First-principles data

fluorite CdF2 (Fm-3m), (110) surface, 15.2 Å film by GGA-PBEsol => surface energy 0.58 J/m2